[r2SCAN on r2SCAN+rVV10 geometries] a free-standing (100) film of 6 cation layers cut from antipolar orthorhombic (Pbca) HfO2, indexed on a 10.0 × 5.2 × 5.0 Å cell, with 1 × (O replaced by 2 Cl) on each face per 26 Å² cell (remark: not checked against measurements): E_surf (mean of both faces, relative to the crystal and free HCl and H2O at 0 K) = 1.28 J/m^2, formation energy relative to bulk monoclinic P21/c and gas-phase HCl and H2O at 0 K = 393.3 meV per cation, energy of the parent bulk crystal relative to the bulk monoclinic (P21/c) phase = 44.1 meV per cation, total-energy change per oxygen atom of the bare film replaced by 2 Cl, with uptake of HCl and release of H2O (exothermic if negative) = -1.371 eV, size of the vacuum-level shift from one face to the other = 0.00 eV
[PBEsol on r2SCAN+rVV10 geometries] freestanding (111)-oriented monoclinic ZrO2 (P21/c) thin film with a thickness of 5 cation layers, NH3 coverage of 1 per 49 Å² on each side (remark: not checked against measurements): E_surf (mean of both faces, relative to the crystal and free NH3 at 0 K) = 0.83 J/m^2, excess energy over the bulk monoclinic (P21/c) polymorph and free NH3 molecules at 0 K = 255.2 meV per cation, E_ads per NH3 on the clean slab (negative if exothermic) = -1.404 eV
[one-shot HSE06 on r2SCAN+rVV10 orbitals and geometries] freestanding (110)-oriented Hf0.5Zr0.5O2 thin film 12 cation layers thick, cut from the ferroelectric orthorhombic Pca2_1 phase, spontaneous polarization along c, Hf/Zr/Hf/Zr plane sequence, bare slab (remark: not checked against measurements): E_surf (mean of both faces) = 1.59 J/m^2, ΔE_tot w.r.t. the bulk P21/c phase = 371.9 meV per cation, energy of the parent bulk crystal relative to the bulk monoclinic (P21/c) phase = 66.7 meV per cation